First-principles data

According to LAK on r2SCAN geometries, a Ga atom (neighbours O at 1.88, 1.92, 1.98, 2.03 and 2.04 Å; nearest metal Zn at 3.06 Å; 5.62 Å from the defect) at an O vacancy with one H 2.5 Å away (charge 0; as H on metal; the missing O was bonded to 2 In and 2 Zn; the metals nearest to the vacant site are In at 2.3 Å, Zn at 2.4 Å, Zn at 2.4 Å, In at 2.8 Å and Zn at 2.9 Å) in InGaZnO<sub>4</sub> in the amorphous state (remark: a learned potential made the glass; it may ionize in a larger cell; this form is never the stable one in HSE06) has a l = 0 component of the spin population in the atom's PAW augmentation sphere of 0.008 electrons, a p-electron spin moment of the atom within its PAW sphere of 0.004 electrons and a d-orbital spin population in the atom's PAW sphere of 0.001 electrons.
According to hybrid DFT (HSE06), missing O atom near the interface of a SiO<sub>2</sub> film on Ge(001) (2.8 Å into the amorphous SiO2 from interface 2, at a site bonded to 2 Si, Fermi level at the VBM of Ge, against O2 molecules) (remark: one site in one model; not converged with the cell's size; not checked against measurements) has a formation energy (q = +2) of 7.49 eV.
At the DFT (PBEsol) level, P interstitial migration in cubic Sc<sub>2</sub>O<sub>3</sub> (path: the lowest for long-range travel, charge -1) (remark: not checked against measurements) shows a barrier height for migration of 1.19 eV.
At the hybrid DFT (HSE06) level, Ni at the Hf position in HfSiO<sub>4</sub> (No. 141) (most stable configuration of each charge state) (remark: not checked against measurements) shows a relaxation volume of the defect with charge -1, electron chemical potential at the VBM of -3.0 Å³ and a defect relaxation volume in charge state -1 at E<sub>F</sub> = E<sub>CBM</sub> of -6.9 Å³.
At the transition-state theory on PBEsol with r2SCAN+rVV10's prefactor level, a single Co adatom on Cu(100) with Ir in a quarter of its top layer (remark: not checked against measurements; the adatom is partly embedded, or the surface buckles under it; probably depends on the cell's size; the added element's arrangement is assumed; the prefactor is assumed, and may be tenfold off) shows an exchange rate per path with a surface atom at 25 °C of 30000 s⁻¹, an exchange rate per path with a surface atom at 100 °C of 1.3e+06 s⁻¹, an exchange rate per path with a surface atom at 250 °C of 9.5e+07 s⁻¹ and an exchange rate per path with a surface atom at 400 °C of 1e+09 s⁻¹.
According to DD-PBE0 on HSE06 geometries, Al on Si's site next to Mg on Si's site in β-Si3N4 (P63/m) (charge 0, spin 1/2, about C1 symmetry, nucleus: N with 2 Si at 1.63 to 1.66 Å and 1 Mg at 1.92 Å, 3.07 Å from the atom with the most spin) has a ¹⁴N isotropic hyperfine coupling constant of 2.62 MHz, a nitrogen-14 anisotropic hyperfine parameter (A∥ − a)/2 of 1.68 MHz, an e²Qq/h (¹⁴N) of 1.38 MHz and an integrated spin magnetization in the atom's Voronoi volume of 0.030 electrons.
At the DD-r2SCAN level, F on O's site next to Ti on Hf's site in monoclinic HfO2 (P21/c) (on the O site with 3 Hf neighbours at a mean 2.08 Å, net spin 0 μB at charge +1 and 1 μB at charge 0, in a metastable form at charge 0) (remark: the host also self-traps holes; such values missed their lab check) shows a luminescence band width at 0 K for capture of a hole by the defect with charge 0 of 0.57 eV.
At the r2SCAN ΔSCF on r2SCAN+rVV10 geometries level, a surface Ti atom (bonded to 5 N, and to S of the adsorbate; 0.1 Å below the adsorbate-free surface's top heavy atom) beside intact adsorbed SO2 on clean (100)-oriented TiN surface (surface coverage 0.86 nm⁻²) (remark: its lab check passed, but had no case like this) shows a Ti 2p3/2 core-level shift with respect to the substrate line of 0.06 eV, an initial-state term of ΔE<sub>B</sub>(Ti 2p3/2) relative to the substrate line of 0.05 eV and a final-state term of ΔE<sub>B</sub>(Ti 2p3/2) relative to the substrate peak of 0.01 eV.
According to DFT (r2SCAN), an O atom (bonded to 3 In; 2.80 Å from the defect) at interstitial H (charge -1; as a hydroxyl; nearest metals In at 2.6 Å, In at 2.7 Å, In at 2.9 Å, In at 3.2 Å and In at 3.2 Å) in In<sub>2</sub>O<sub>3</sub> in the amorphous state (remark: not checked against measurements; a learned potential made the glass; metals trap two of the electrons, and in HSE06 such forms are almost never as stable as charge +1; includes a lasting rearrangement of the glass; without the cell's charged background, about 0.2 eV higher per unit of positive charge; with the core hole its sign may differ) has an initial-state ΔBE(O 1s) vs. the O mean in the defect-free film of -0.04 eV and a defect-induced initial-state shift in the O 1s binding energy of the same atom of 0.17 eV.
According to rev-vdW-DF2, SiHCl<sub>3</sub>(a) → SiHCl<sub>2</sub>(a) + Cl(a) on Si-terminated TaSi<sub>2</sub>(10-12) predosed to a coverage of 17.7 Ta atoms/nm² (1.53 nm² of surface per periodic cell) (remark: the layer has a lower arrangement that the search missed; the saddle is mainly another motion than the bond's breaking; further bonds break past the saddle) has a Si–Cl distance in the transition state, breaking bond of 2.13 Å, an abs(ν<sub>imag</sub>) at the TS, rigid slab of 97 cm-1, a net adsorbate charge at the transition state from Bader analysis of -0.34 e and a zero-point energy correction to the forward activation energy of -0.03 eV.
At the DFT (PBEsol) level, the band of the rock of CH3 bonded to three Mo (the higher in wavenumber of 2 such; one mode per cell) at the reacting site after the step AlMe3 → AlMe2* + Me* on bare Mo(110) surface (cell covering 1.1 square nanometres) (remark: such values missed their lab check in r2SCAN+rVV10; the product may have lower forms) shows a harm. freq. of 578 cm-1.
At the LAK on r2SCAN geometries level, a Ga atom (bonded to 5 O; 3.99 Å from the defect) at interstitial H (charge +1; as a hydroxyl; nearest metals In at 2.6 Å, In at 2.6 Å, In at 2.8 Å, Ga at 2.8 Å and Ga at 3.0 Å) in amorphous In-Ga-O with In:Ga = 2:1 (remark: such values missed their lab check; a learned potential made the glass; the sign means little, as η is near 1) shows a nuclear quadrupole coupling constant C_Q of ⁷¹Ga of 11.8 MHz.